According to DFT-PBEsol, orthorhombic SrBi in Cmcm, No. 63 (under 1.5 GPa) has a longest Sr bond length in the first coordination shell of 3.962 angstrom and a (V − V0)/V0 of -4.195 %.

At the DFT-PBE level, trigonal Pb2CdSe3 in P-3m1, No. 164 shows a ΘD (elastic) of 178.9 K.